MgCd5Pt4Au2 (I4/mmm, no. 139) by rev-vdW-DF2 → electronic density of states near the Fermi level (within about 0.4 eV) 0.279 states/eV per atom
Ni2PtAg3Bi6 (R-3, no. 148), under biaxial strain of -1% in the (0001) plane by HSE06 → electronic density of states near the Fermi level (within about 0.4 eV) 0.298 states/eV per atom, strain energy per atom 1.562 meV atom⁻¹, mean in-plane stress (negative in compression) -1.170 GPa
HfZrAu2Al2 (Amm2) by r2SCAN+D3(BJ) → electronic density of states near the Fermi level (within about 0.4 eV) 0.306 states/eV per atom
FeIr5 (Cmmm, no. 65) by LDA → electronic density of states near the Fermi level (within about 0.4 eV) 1.151 states/eV per atom, maximum site-projected spin moment 1.556 Bohr magnetons
Ag2Al (Cmcm, no. 63) by HSE06 → electronic density of states near the Fermi level (within about 0.4 eV) 0.235 states/eV per atom
Ga3AlN2SbP (Cm, no. 8) by r2SCAN-L → electronic density of states near the Fermi level (within about 0.4 eV) 0.214 states/eV per atom
TiMo3S5Te3 (P3m1, no. 156) by GAM → electronic density of states near the Fermi level (within about 0.4 eV) 0.327 states/eV per atom
Zr6Al2GaC3 (C2/m) by HSE03 → electronic density of states near the Fermi level (within about 0.4 eV) 0.303 states/eV per atom, ΔH_mix relative to Zr2GaC (R-3m) and Zr2AlC (R-3m) 2.913 meV atom⁻¹
MgNi2AuN (P4/mmm, no. 123) by PBEsol → electronic density of states near the Fermi level (within about 0.4 eV) 0.665 states/eV per atom
WNi3Zn2 (P4/mmm, no. 123) by MS-B86bl → electronic density of states near the Fermi level (within about 0.4 eV) 0.527 states/eV per atom
C7Ge4Si (P3m1, no. 156) by OFR2 → electronic density of states near the Fermi level (within about 0.4 eV) 0.113 states/eV per atom
Mg2CdSc6Hg3 (Cmmm, no. 65) by PBEsol → electronic density of states near the Fermi level (within about 0.4 eV) 1.002 states/eV per atom
Ba3Ti2S7 (I4/mmm), at 1 GPa by PBEsol → electronic density of states near the Fermi level (within about 0.4 eV) 0.261 states/eV per atom
Pt4S3Se5 (P3m1, no. 156), under biaxial strain of +3% in the (0001) plane by HSE06+D3(BJ) → electronic density of states near the Fermi level (within about 0.4 eV) 0.173 states/eV per atom, strain energy per atom 24.00 meV atom⁻¹, mean in-plane stress (negative in compression) 6.966 GPa
MnMo3S8 (R-3m, no. 166) by rVV10 → electronic density of states near the Fermi level (within about 0.4 eV) 0.591 states/eV per atom, spin polarisation in the vicinity of the Fermi level 15.06 %, Hill-averaged shear modulus GH 21.92 GPa, E_VRH 55.99 GPa, elastic stiffness constant C11 112.8 GPa, elastic stiffness constant C12 19.91 GPa
Zr2CN (P3m1) by HSE06 → electronic density of states near the Fermi level (within about 0.4 eV) 0.201 states/eV per atom
TaAgPd (Ama2, no. 40) by LDA → electronic density of states near the Fermi level (within about 0.4 eV) 0.531 states/eV per atom
HfZrTiSe6 (Cm, no. 8) by rev-vdW-DF2 → electronic density of states near the Fermi level (within about 0.4 eV) 0.218 states/eV per atom
MnRu (Pmma, no. 51) by HSE06 → electronic density of states near the Fermi level (within about 0.4 eV) 0.768 states/eV per atom, largest normal-mode wavenumber at the simulation cell's Brillouin-zone center 289.3 cm^-1
Ir6Zn3AlGa2 (Immm, no. 71) by PBEsol → electronic density of states near the Fermi level (within about 0.4 eV) 0.307 states/eV per atom, Hill-averaged shear modulus GH 112.5 GPa, E_VRH 292.9 GPa, largest normal-mode wavenumber at the simulation cell's Brillouin-zone center 322.2 cm^-1, ΔH_mix relative to Ir2ZnGa (Fm-3m) and Ir2ZnAl (Fm-3m) -1.803 meV atom⁻¹, Poisson's ratio νH in the Hill approximation 0.302
Y6BiO12 (R-3), -4.5% biaxial strain in the (11-20) plane, other dimensions held by r²SCAN → electronic density of states near the Fermi level (within about 0.4 eV) 0.478 states/eV per atom, strain energy per atom 67.74 meV atom⁻¹, mean in-plane stress (negative in compression) -19.11 GPa
TiMo3S6Te2 (P3m1, no. 156), under biaxial strain of +3% in the (0001) plane by rVV10 → electronic density of states near the Fermi level (within about 0.4 eV) 0.282 states/eV per atom, strain energy per atom 22.25 meV atom⁻¹, mean in-plane stress (negative in compression) 5.445 GPa
La3GeSeS (C2, no. 5) by BEEF-vdW → electronic density of states near the Fermi level (within about 0.4 eV) 0.443 states/eV per atom, ΔH_mix relative to La3GeSe2 (Immm) and La3GeS2 (Immm) 4.474 meV atom⁻¹
W2TiMoTe8 (Pmm2, no. 25) by rVV10 → electronic density of states near the Fermi level (within about 0.4 eV) 0.490 states/eV per atom, Hill-averaged shear modulus GH 23.39 GPa, E_VRH 58.47 GPa, Poisson's ratio νH in the Hill approximation 0.250
L10 MnPd, +1% uniaxial deformation along [001] by LDA → electronic density of states near the Fermi level (within about 0.4 eV) 0.527 states/eV per atom, maximum site-projected spin moment 3.595 Bohr magnetons [observed: unstrained MnPd (CuAuI type, P4/mmm): ordered moment 4.4 μB (for Mn, 298 K, neutron diffraction)]
LaNi2As2 (Fmmm) by MS-PBEl → electronic density of states near the Fermi level (within about 0.4 eV) 0.525 states/eV per atom
Ba2CuO2Se (P4/mmm, no. 123) by OFR2 (remark: doubtful) → electronic density of states near the Fermi level (within about 0.4 eV) 0.371 states/eV per atom
Ag2Cu2Al5In3 (Fmm2, no. 42) by HSE06 → electronic density of states near the Fermi level (within about 0.4 eV) 0.272 states/eV per atom, largest normal-mode wavenumber at the simulation cell's Brillouin-zone center 267.5 cm^-1, ΔH_mix relative to AgCuIn4 (P4/mmm) and AgCuAl4 (P4/mmm) 54.84 meV atom⁻¹
Ba2Bi3 (C2/m, no. 12) by optB88-vdW → electronic density of states near the Fermi level (within about 0.4 eV) 0.461 states/eV per atom
Ta3AlC2 MAX phase, under 4 GPa by PBEsol → electronic density of states near the Fermi level (within about 0.4 eV) 0.185 states/eV per atom
Pt2Rh3Au4 (Fmm2) by BEEF-vdW (remark: doubtful) → electronic density of states near the Fermi level (within about 0.4 eV) 1.232 states/eV per atom
Sr2AgAuPSb (Cm, no. 8) by r2SCAN+D4 (remark: doubtful) → electronic density of states near the Fermi level (within about 0.4 eV) 0.103 states/eV per atom